Computed values

DFT-r2SCAN gives substitutional chlorine on the oxygen site paired with substitutional strontium on the zirconium site in monoclinic zirconia (charge state -1, at the O site coordinated by 3 Zr at 2.05–2.16 Å) (remark: such values missed their lab check) an initial-state O 1s binding-energy shift from the perfect crystal (mean over 2 atoms 2.3 Å from the defect's centre, the lower in value of 2 sorts there) of -0.54 eV, an initial-state O 1s binding-energy shift from the perfect crystal (one atom 2.3 Å from the defect's centre, the higher in value of 2 sorts there) of -0.46 eV, an initial-state O 1s binding-energy shift from the perfect crystal (one atom 2.8 Å from the defect's centre) of -0.71 eV, an initial-state O 1s binding-energy shift from the perfect crystal (one atom 3.0 Å from the defect's centre) of -0.25 eV, an initial-state O 1s binding-energy shift from the perfect crystal (one atom 3.5 Å from the defect's centre, the 3rd highest in value of 3 sorts there) of -0.61 eV and an initial-state O 1s binding-energy shift from the perfect crystal (one atom 3.5 Å from the defect's centre, the 2nd highest in value of 3 sorts there) of -0.53 eV.
DFT-r2SCAN gives tetragonal (P42/nmc) Hf0.5Zr0.5O2 with Y on 12.5% of the cation sites and F on 6.25% of the anion sites (stress-free, one quasi-random Hf14Zr14Y4O60F4 cell) (remark: the same calculation in r2SCAN+rVV10 missed its lab check) an energy relative to the polar Pca21 phase of 37.3 meV per formula unit.
DFT-HSE06 predicts that substitutional carbon on the boron site paired with substitutional silicon on the boron site in cubic boron nitride (minimum-energy configuration at every charge state) (remark: the pair may not be bound; not checked against measurements) has a transition level above valence band (+2/0) of 3.81 eV, a pressure coefficient of the transition level's height above the valence band (+2/0) of 7 meV/GPa and a pressure coefficient of the transition level's depth below the conduction band (+2/0) of -3 meV/GPa.
RPBE predicts that diffusion of the interstitial H along the coincidence interface of NiAl(110) with Ru(0001) (8:15 coincidence cell, rotation angle 30°, Ru strained by -0.2% and -2.2%) (remark: the same calculation in r2SCAN missed its lab check; an idealized interface) has a segregation energy from the same defect in bulk NiAl (negative if bound) of -0.60 eV.